{"compound": "LaAu10Ag2", "space_group": "P-1", "method": "r2SCAN", "mean density of states in a window of roughly ±0.4 eV centred on E_F [states/eV per atom]": 0.283}
{"compound": "TaW3S5Se3", "space_group": "Cm", "system": "neutral Se-on-W antisite (site 2 of 3), 24-atom cell", "method": "rVV10", "mean density of states in a window of roughly ±0.4 eV centred on E_F [states/eV per atom]": 0.205}
{"compound": "Ga2SnBi2", "space_group": "I4/mmm", "method": "HSE06", "mean density of states in a window of roughly ±0.4 eV centred on E_F [states/eV per atom]": 0.468}
{"compound": "Ba3CaRu2O9", "space_group": "P-3m1", "system": "Hf at the Ba position (site 1 of 2), 1/6 substitution", "method": "rMS-RPBEl", "remark": "doubtful: the average over energy may be far from the value at the Fermi level itself, and can even change the other way", "mean density of states in a window of roughly ±0.4 eV centred on E_F [states/eV per atom]": 0.629}
{"compound": "Mg2ZrPt3", "space_group": "P4/mmm", "method": "revTPSS", "mean density of states in a window of roughly ±0.4 eV centred on E_F [states/eV per atom]": 0.490}
{"compound": "Co2AuSn", "space_group": "Pmmm", "system": "neutral Sn vacancy, 32-atom supercell at +1% (100) epitaxial strain, {110} in tetragonal indexing", "method": "PBEsol", "mean density of states in a window of roughly ±0.4 eV centred on E_F [states/eV per atom]": 1.193, "spin polarisation near the Fermi level [%]": -55.38, "cell spin magnetic moment [μ_B]": 13.8, "largest atomic spin magnetic moment [μ_B]": 1.432}
{"compound": "HfVS2Se2", "system": "Cr substituting for V in a sheet, 1 in 6", "method": "HSE06", "mean density of states in a window of roughly ±0.4 eV centred on E_F [states/eV per atom]": 0.123, "spin polarisation near the Fermi level [%]": 27.19, "cell spin magnetic moment [μ_B]": 7.471, "largest atomic spin magnetic moment [μ_B]": 3.000}
{"compound": "Zr2Co6B", "space_group": "Fm-3m", "method": "PBEsol", "mean density of states in a window of roughly ±0.4 eV centred on E_F [states/eV per atom]": 0.842, "spin polarisation near the Fermi level [%]": -20.81, "largest atomic spin magnetic moment [μ_B]": 0.442}
{"compound": "WPd3", "space_group": "Fmmm", "method": "HSE03", "mean density of states in a window of roughly ±0.4 eV centred on E_F [states/eV per atom]": 0.502}
{"compound": "CaNi2Ga", "space_group": "P63/mmc", "method": "r2SCAN", "mean density of states in a window of roughly ±0.4 eV centred on E_F [states/eV per atom]": 0.592}
{"compound": "FeCo2S4", "space_group": "I41/amd", "system": "neutral Co vacancy, cell size N_atoms = 28", "method": "rMS-RPBEl", "mean density of states in a window of roughly ±0.4 eV centred on E_F [states/eV per atom]": 0.657}
{"compound": "Ca2Cu3AlGe4", "space_group": "P-4m2", "method": "PBEsol", "mean density of states in a window of roughly ±0.4 eV centred on E_F [states/eV per atom]": 0.266}
{"compound": "Ta2Re4W", "space_group": "C2/m", "method": "PBEsol", "mean density of states in a window of roughly ±0.4 eV centred on E_F [states/eV per atom]": 0.665, "mixing energy relative to Ta2W5 and Ta2Re5 in the C2/m structure [meV per atom]": -28.54}
{"compound": "PdAs2 (palladium diarsenide)", "space_group": "Pa-3", "method": "SCAN", "mean density of states in a window of roughly ±0.4 eV centred on E_F [states/eV per atom]": 0.232}
{"compound": "Mg2TiIn3S8", "space_group": "R-3m", "method": "r²SCAN-L", "mean density of states in a window of roughly ±0.4 eV centred on E_F [states/eV per atom]": 0.156, "spin polarisation near the Fermi level [%]": 84.85, "largest atomic spin magnetic moment [μ_B]": 0.799}
{"compound": "KOsOBr4", "system": "Ba at the K position in a sheet, 1/4 substitution", "method": "r2SCAN", "mean density of states in a window of roughly ±0.4 eV centred on E_F [states/eV per atom]": 0.541, "spin polarisation near the Fermi level [%]": -6.79, "largest atomic spin magnetic moment [μ_B]": 0.128}